{"formula": "ZrHf2SSe5", "sg": "P3m1", "xc": "HISS", "calculated bandgap energy [eV]": 1.3}
{"formula": "Zr2NiAu", "sg": "P4mm", "xc": "revTPSS", "remark": "doubtful: it includes the strain energy of another functional's geometry", "ΔEf [eV/atom]": -0.4}
{"formula": "NiAsTe", "sg": "Pmn21", "xc": "LDA", "bulk elastic modulus [GPa]": 113}
{"formula": "SbSeS", "sg": "Cm", "xc": "B3LYP+SOC", "remark": "doubtful: it includes the strain energy of another functional's geometry", "energy relative to the composition-weighted average of SbSe2 and SbS2 in their C2/m forms [meV atom⁻¹]": 6.830}
{"formula": "HgCdSSe", "sg": "Pmm2", "xc": "PET-OMAD-S (machine-learned potential)", "mean atomic volume [Å3/atom]": 27}
{"formula": "Ag2Ga2SeSTe2", "sg": "P1", "xc": "SevenNet-0 (machine-learned potential)", "ΔEf [eV/atom]": -0.4}
{"formula": "Ir7In", "sg": "Fm-3m", "xc": "HSE06", "ΔEf [eV/atom]": 0.0}
{"formula": "In3GaP2Sb2", "sg": "Cm", "case": "P = 1 GPa", "xc": "HSEsol", "calculated bandgap energy [eV]": 0.3}
{"formula": "GaAl2P2As", "sg": "I-4m2", "case": "under uniaxial strain of +4.5% in the [110] direction, other dimensions fixed", "xc": "HSE06", "calculated bandgap energy [eV]": 2.1}
{"formula": "MgCdHg2Te4", "sg": "Cm", "xc": "LDA", "ΔEf [eV/atom]": -0.4}
{"formula": "D019 TiAl3", "xc": "LDA", "remark": "doubtful: it includes the strain energy of another functional's geometry", "ΔEf [eV/atom]": -0.3, "measured": "TiAl3 (I4/mmm): formation enthalpy = -34 kcal/mol"}
{"formula": "MgGa2Te4", "sg": "I-4", "xc": "SOGGA", "hole effective mass (harmonic mean over directions) [m₀]": 0.294}
{"formula": "PdNi2AgSn2", "sg": "Cmmm", "xc": "r²SCAN", "lowest optical-branch frequency at the BZ center (negative for an imaginary mode) [cm-1]": 34.01}
{"formula": "Ba4YLu3O10", "sg": "C2", "xc": "GGA-PBEsol", "static dielectric constant": 18}
{"formula": "ordered Ge0.625Si0.375", "sg": "Cm", "case": "(010) in-plane biaxial strain of +2%", "xc": "GGA-PBEsol", "lowest optical-branch frequency at the BZ center (negative for an imaginary mode) [cm-1]": 69.25}
{"formula": "ordered CdS0.4Te0.6", "sg": "I-4m2", "xc": "WC", "lowest optical-branch frequency at the BZ center (negative for an imaginary mode) [cm-1]": 11.41}